DFT results

tetragonal Pd4Lu in No. 87 | PBEsol (remark: without LO-TO splitting) | highest phonon wavenumber at q = 0 (without LO–TO splitting) 186 cm^-1
monoclinic HfCs4O4 in No. 12 | LDA (remark: doubtful) | harmonic mean of the directional hole effective masses 4.308 mₑ
Li2BeSi in F-43m | HSE06 | computed energy gap 0.76 eV
monoclinic Cu2GeS3 in No. 9, (100) plane strained biaxially by -2% | HSE06 | volume 18.1 Å3/atom
hexagonal CrV2B6 in No. 191 | PBEsol | unit-cell parameter a 5.140 Å | c-axis lattice parameter 2.990 Å | density ρ 5.309 g/cc | average nearest-neighbor distance 1.896 Å
Hf2NbSb in Ama2 | v2-sregTM | N(E) within ~0.2 eV of E_F 1.151 states/eV per atom
monoclinic AuScPbSe3 in No. 11 | PBEsol (remark: doubtful: the gap is so narrow that the bands may be inverted) | harmonic mean of the directional hole effective masses 0.342 mₑ
Hg3Zn3S2Se4 in P3m1 | Stillinger-Weber (force field) (remark: without LO-TO splitting) | highest phonon wavenumber at q = 0 (without LO–TO splitting) 407 cm^-1
trigonal Sn2MgO3 in No. 156 | HISS | computed energy gap 2.22 eV
triclinic MgP4O8 in No. 2 | MACE-MPA-0 (machine-learned potential) | polycrystalline shear modulus in the Voigt-Reuss-Hill approximation 17.86 GPa | VRH Young's modulus 43.66 GPa | ν (Hill average) 0.223 | longitudinal acoustic velocity (polycrystalline average) 4.560 km s⁻¹ | polycrystalline shear wave velocity 2.724 km s⁻¹ | Debye temperature from elastic wave velocities 366.7 K
monoclinic InScY6N8 in No. 12, (001) plane strained biaxially by -1% | SevenNet-0 (machine-learned potential) | volume 14.1 Å3/atom
wurtzite MgTe in P63mc, +5.4% shear strain between [1-100] and [11-20] | HSE03 | computed energy gap 2.99 eV; vs measured: unstrained MgTe (β, wurtzite, P63mc): band gap = 3.49 eV (direct)